Calculated properties

According to PET-OMat-S (machine-learned potential), YMn2B2 (I4/mmm) has an incompressibility of 84 GPa. At the PBEsol level, Mg2YPd (Cmcm) shows an incompressibility of 65 GPa. At the EAM (force field) level, Fe₃Co₄ (I4/mmm, #139) shows an incompressibility of 191 GPa. According to r²SCAN, Sn₄S₅ (I4/m, #87) has an incompressibility of 51 GPa. At the SevenNet-0 (machine-learned potential) level, ScNi₆Si₆ (P6/mmm, #191) shows an incompressibility of 164 GPa. According to PET-OMat-S+D3(BJ) (machine-learned potential), ordered Ba₂Sn₀.₅Ge₀.₅Bi₂ (Cm, #8) has an incompressibility of 30 GPa. According to PBEsol, Zr₄IrRhCo₂ (Amm2, #38) has an incompressibility of 173 GPa. At the PBEsol level, HfZr₂Ni₄Ge₂Si₂ (Immm, #71) shows an incompressibility of 178 GPa. According to PBEsol, In4Ga3Te6Se (P-1) has an incompressibility of 52 GPa. According to PBEsol, RbKNaCuF₆ (F4̄3m, #216) has an incompressibility of 47 GPa. According to PET-OMat-S (machine-learned potential), Y₃Lu₃Ru₄Ni₂ (I4/mmm, #139) has an incompressibility of 105 GPa. According to PET-OMat-S (machine-learned potential), Ga₄Al₂PBi₅ (R3, #146) has an incompressibility of 39 GPa. According to PET-MAD-S 1.6 (machine-learned potential), Ba₂Rh (P3̄m1, #164) has an incompressibility of 12 GPa. At the MACE-MPA-0 (machine-learned potential) level, ordered PuSe₀.₇₅S₀.₂₅ (Pm3̄m, #221) shows an incompressibility of 66 GPa. According to SevenNet-0 (machine-learned potential), La₃Ni₇Cu₂ (C2/m, #12) has an incompressibility of 111 GPa. At the SevenNet-0 (machine-learned potential) level, K₆H₄ClF (C2/m, #12) shows an incompressibility of 17 GPa. At the MEAM (force field) level, PdNi₄ (C2/m, #12) shows an incompressibility of 187 GPa. At the PBEsol level, MgLaGa₂Al (I4̄m2, #119) shows an incompressibility of 69 GPa. At the PET-OMAD-S (machine-learned potential) level, Zr₈C₅N₃ (R3̄m, #166) shows an incompressibility of 226 GPa. According to HSE06, Hg₂PoTe (P4/mmm, #123) has an incompressibility of 52 GPa. According to PBEsol, Ni5PdAgBi (Amm2) has an incompressibility of 172 GPa. At the MACE-MPA-0 (machine-learned potential) level, CaZnGe₂N₄ (I4̄, #82) shows an incompressibility of 134 GPa. According to MACE-MPA-0 (machine-learned potential), CoGa₂ (Fddd, #70) has an incompressibility of 108 GPa. At the HSE06 level, K2RbAuBr2 (Imm2) shows an incompressibility of 12 GPa.